Computed values

[PBEsol] FeRhNiAl in Pmmm, no. 47: magnetic moment per atom = 0.93 μB per atom
[PBEsol] ZrV3O8 in C2/m, -3% uniaxial strain along [010], other dimensions held: magnetic moment per atom = 0.25 μB per atom
[rSCAN] Li₂VTe₂ in P4̄m2, no. 115: magnetic moment per atom = 0.60 μB per atom
[r2SCAN] Sr₃ZrTiRuO₉ in P3m1, no. 156, -2.4% uniaxial strain along [0001]: magnetic moment per atom = 0.13 μB per atom